DFT results

HfNbC2 in P4/mmm by DFT (r2SCAN) -> formation energy from the elements -0.86 eV/atom
La/H/GaP(110) by r2SCAN -> electron barrier height 1.30 eV
(116) AcNiGe2 surface in No. 141, spin-unpolarized by DFT (r2SCAN) -> work function 3.37 eV
NiPdO4 in No. 43 by r2SCAN+rVV10 -> mean atomic volume 9.4 Å³/atom
InSnO3F in P42/m by DFT (r2SCAN) -> density 5.20 g/cc, energy relative to competing phases 187 meV per atom, cohesive energy of the solid 4.41 eV/atom
GaAs:Mg (30% AlAs, [Mg] = 10^18 cm⁻³, growth temperature 800 °C, anion share 0.5) by r2SCAN -> log10 p (cm^-3) 17.89, chemical potential excess over saturation -0.473 eV
Y2Rh in No. 140 by DFT (PBE) -> magnetization M 0.00 μB per atom
HfPt5 in No. 189 by DFT (r2SCAN) -> mean atomic volume 15.9 Å³/atom
Li2SiO3 in No. 20 by DFT (r2SCAN) -> formation energy from the elements -2.70 eV/atom [expt.: Li2SiO3 (Cmc21): formation enthalpy = -1649.5 kJ/mol, or -2.8493 eV/atom (single crystal, 298.15 K)]
Rb2MgCl4 in I4/mmm by DD-RSH-CAM with spin-orbit coupling -> theoretical E_g^dir − E_g (DD-RSH-CAM) 0.18 eV
Ag3RhCl6 in P-31c by hybrid DFT (HSE06) -> theoretical lowest direct bandgap 3.03 eV
Ca3NCl3 in No. 221 by hybrid DFT (HSE06) -> theoretical E_g 2.52 eV
CCH|Si1Ge3Si1|H at +2.1% strain with 4×10¹² holes per cm² by DFT (r2SCAN) -> band gap change due to the Stark effect -34 meV, gate bias (V_G) 0.914 V, CET 2.24 nm
CuS in No. 216 by DFT (r2SCAN) -> formation energy from the elements -0.28 eV/atom [expt.: CuS (covellite, P63/mmc): formation enthalpy = -53.1 kJ/mol (298.15 K)]
NaAlTi2GeO8 in No. 8 by DFT (r2SCAN) -> magnetization M 0.00 μB per atom
antiperovskite Rb3AuO in Pm-3m, (310) surface by r2SCAN+rVV10 -> γ_surf 0.32 J/m2